Formula, Symmetry, Functional, Formation energy referenced to the R-3m phases of ScInSe2 and ScTlSe2 [meV per atom]
Sc4Tl3InSe8, "R-3m, #166", r2SCANh+SOC, 0.374